## Si3CGe2 (P3m1), (11-20) surface, 5.5 Å thick
DFT (LDA) results
density of states within about 0.2 eV of the Fermi level: 0.428 states/eV per atom

## Mo2Re2SeS7, sheet
DFT-PBEsol results
mean distance to the nearest neighbour: 2.385 Å
height between the outermost atoms: 3.453 Å
lattice constant a: 6.247 Å
lattice constant b: 10.89 Å
mean distance from S to its 3 nearest neighbours: 2.397 Å
mean distance from Se to its 3 nearest neighbours: 2.530 Å